{"formula": "Ta2RuAl3 (10-10) surface", "sg": "P6_3/mmc", "case": "4.4 Å thick layer", "xc": "PBEsol+DMFT", "largest persistent d-electron local moment in the paramagnet [μB]": 0.079, "largest unscreened (instantaneous) d-shell local moment [μB]": 1.445, "effective mass enhancement": 1.032}
{"formula": "SrScP", "case": "(100)-oriented film, thickness t ≈ 10 Å (ordered-cell indices), Zr substitution at the outermost Sc sites", "xc": "EV93", "DOS within ~0.2 eV of E_F [states/eV per atom]": 0.961}
{"formula": "MgCu2SiS4", "sg": "Pmn2_1", "case": "Ta substitutional on Cu, substitution level 1/8", "xc": "GGA-PBEsol", "total spin magnetic moment of the cell [μB]": 2, "maximum site-projected spin moment [μB]": 0.676}
{"formula": "Co6CuAg", "sg": "Pmm2", "xc": "SevenNet-0 (machine-learned potential)", "elastic Debye temperature θ_D [K]": 367.8}
{"formula": "PtSTe", "sg": "Pm", "case": "Se substitutional on S (site 3 of 4), substitution level 1/16", "xc": "rVV10", "DOS within ~0.4 eV of E_F [states/eV per atom]": 0.380}
{"formula": "Ru4NiAl4Ge", "sg": "Cm", "xc": "r2SCAN+rVV10", "remark": "doubtful: it includes the strain energy of another functional's geometry", "excess enthalpy over a mechanical mixture of C2/m Ru4NiGe5 and C2/m Ru4NiAl5 [meV atom⁻¹]": -62.26}
{"formula": "KAgCO3", "sg": "Pcca", "xc": "GGA-PBEsol", "Hill-averaged shear modulus G_H [GPa]": 18.04, "VRH Young's modulus [GPa]": 46.61, "polycrystalline Poisson's ratio ν (Hill average)": 0.292}
{"formula": "MoSTe", "case": "W substituting for Mo (8-fold site) in a sheet, 1 in 12", "xc": "GGA-PBEsol", "EA [eV]": 3.9}
{"formula": "Mn3Ni2", "sg": "P4/mmm", "xc": "PET-OMat-S (machine-learned potential)", "bulk modulus [GPa]": 127}
{"formula": "CaIn2SnO6", "sg": "R3", "xc": "r²SCAN", "calculated largest gap near E_F [eV]": 2.357, "calculated HOMO-LUMO energy gap ΔE_HL [eV]": 2.357}
{"formula": "ordered CdAl0.75Ga0.25BiTe", "sg": "R3m", "xc": "SevenNet-0 (machine-learned potential)", "elastic Debye temperature θ_D [K]": 138.1}
{"formula": "TaTcIrAl", "sg": "F-43m", "case": "(110) surface, 8.7 Å film", "xc": "HSE", "remark": "doubtful: it includes the strain energy of another functional's geometry", "surface energy per unit area [J/m^2]": 3.2}
{"formula": "HfTiGe (001) surface", "sg": "I4/mmm", "case": "22.1 Å thick layer", "xc": "optPBE-vdW", "DOS within ~0.2 eV of E_F [states/eV per atom]": 0.951}
{"formula": "Pd7Cu", "sg": "Fm-3m", "case": "neutral Pd vacancy (next to 2 Cu and 10 Pd), cell size N_atoms = 32", "xc": "r²SCAN", "average outward displacement of the defect's nearest neighbors [Å]": -0.048, "largest host-atom relaxation distance [Å]": 0.064}
{"formula": "Zr3GaO", "sg": "Cmcm", "xc": "SOGGA", "formation energy per atom [eV per atom]": -1.5}
{"formula": "Ta4Rh5In (101) surface", "sg": "P4/mmm", "case": "8.5 Å thick layer", "xc": "MS0", "remark": "doubtful: it includes the strain energy of another functional's geometry", "surface energy per unit area [J/m^2]": 2.6}
{"formula": "L10 VPt (101) surface", "case": "15.4 Å thick layer", "xc": "DFT-LDA", "DOS within ~0.2 eV of E_F [states/eV per atom]": 0.942}
{"formula": "YMn2Al5", "sg": "I4/mmm", "case": "neutral Y-on-Al antisite (12-fold site), 32-atom cell", "xc": "GGA-PBEsol", "remark": "doubtful", "total spin magnetic moment of the cell [μB]": 16.13}
{"formula": "TiAg4", "sg": "C2/m", "case": "W substitutional on Ti, substitution level 1/6", "xc": "optB88-vdW", "remark": "doubtful: it includes the strain energy of another functional's geometry", "energy of substitution [eV]": 3.3}
{"formula": "ordered Sn0.4Si0.2Ge0.4", "sg": "C2/m", "xc": "r²SCAN", "formation energy per atom [eV per atom]": 0.3}
{"formula": "SrPdIn4", "sg": "P21/m", "case": "Y substituting for Sr, 1 in 4", "xc": "PET-OMat-S (machine-learned potential)", "energy of substitution [eV]": 0.1}
{"formula": "Sc3Ir2NiSn3", "sg": "P-62m", "xc": "HSE", "formation energy per atom [eV per atom]": -0.9}
{"formula": "Ag2Zn3Al2", "sg": "C2/m", "case": "Ga substituting for Al, 1 in 8", "xc": "r2SCAN+D4", "energy of substitution [eV]": 0.1}
{"formula": "Al5BN3As3", "sg": "P3m1", "xc": "r2SCAN+rVV10", "DOS within ~0.4 eV of E_F [states/eV per atom]": 0.078}
{"formula": "vacancy-ordered double perovskite Rb2TeI6", "sg": "P4/mnc", "case": "neutral I-on-Te antisite, 36-atom cell, from the pure elements", "xc": "r2SCAN+D4", "remark": "doubtful: it includes the strain energy of another functional's geometry", "energy of formation [eV]": 1.9}
{"formula": "ordered HgS0.25Se0.5Te0.25", "sg": "I-42m", "case": "neutral Hg on the Se site, 32-site supercell, all Δμ = 0 relative to the elemental phases", "xc": "r²SCAN", "energy of formation [eV]": 2.0}
{"formula": "vanadium metal (V)", "sg": "Pm-3n", "case": "(001)-oriented surface, 6.5 Å thick layer", "xc": "HSE", "remark": "doubtful: it includes the strain energy of another functional's geometry", "surface energy per unit area [J/m^2]": 3.0, "observed": "V (bcc, Im-3m): mean surface energy = 2.5 J/m²"}
{"formula": "zirconium(IV) sulfide (ZrS2)", "sg": "Fd-3m", "xc": "HSE", "mean atomic volume [Å3/atom]": 24}
{"formula": "tin sesquiselenide (Sn2Se3)", "sg": "Cc", "case": "neutral interstitial H atom, 30-atom supercell, Se-rich conditions", "xc": "r²SCAN", "energy of formation [eV]": 0.9}
{"formula": "ScZr2Au6", "sg": "C2/m", "xc": "SG4", "DOS within ~0.2 eV of E_F [states/eV per atom]": 0.415}
{"formula": "Sc3S4", "sg": "I4/mmm", "xc": "r²SCAN", "DOS within ~0.4 eV of E_F [states/eV per atom]": 0.304}
{"formula": "ZrTi5C6", "sg": "P4/mmm", "case": "B substitutional on C (site 3 of 4), substitution level 1/24", "xc": "GGA-PBEsol", "DOS within ~0.4 eV of E_F [states/eV per atom]": 0.171}